Calculated properties

| Crystal | Symmetry | Theory | Result |
|---|---|---|---|
| monoclinic Sr2InSbO6 | C2/m | r2SCAN+SOC | valence spin splitting 0.00 meV; valence spin splitting coefficient α 0.00 eV Å; conduction spin splitting 0.00 meV; conduction spin splitting coefficient α 0.00 eV Å |
| orthorhombic In2WO6 | Pnnm | r2SCAN+SOC | valence spin splitting 0.00 meV; valence spin splitting coefficient α 0.00 eV Å; conduction spin splitting 0.00 meV; conduction spin splitting coefficient α 0.00 eV Å |
| C21H13ClO | P-1 | r2SCAN+SOC | valence spin splitting 0.00 meV; valence spin splitting coefficient α 0.00 eV Å; conduction spin splitting 0.00 meV; conduction spin splitting coefficient α 0.00 eV Å |
| monoclinic AgCuRe2O8 | C2/m | r2SCAN+SOC | valence spin splitting 0.00 meV; valence spin splitting coefficient α 0.00 eV Å; conduction spin splitting 0.00 meV; conduction spin splitting coefficient α 0.00 eV Å |
| rhombohedral KLiCa2Cl6 | R3 | r2SCAN+SOC | valence spin splitting 46 meV; conduction spin splitting 0.00 meV |
| LiZnBO3 | P-1 | r2SCAN+SOC | valence spin splitting 0.00 meV; valence spin splitting coefficient α 0.00 eV Å; conduction spin splitting 0.00 meV; conduction spin splitting coefficient α 0.00 eV Å |
| NaLuCl4 | Pbcn | r2SCAN+SOC | valence spin splitting 0.00 meV; valence spin splitting coefficient α 0.00 eV Å; conduction spin splitting 0.00 meV; conduction spin splitting coefficient α 0.00 eV Å |
| orthorhombic Rb2ZnTe2 | Ibam | r2SCAN+SOC | valence spin splitting 0.00 meV; valence spin splitting coefficient α 0.00 eV Å; conduction spin splitting 0.00 meV; conduction spin splitting coefficient α 0.00 eV Å |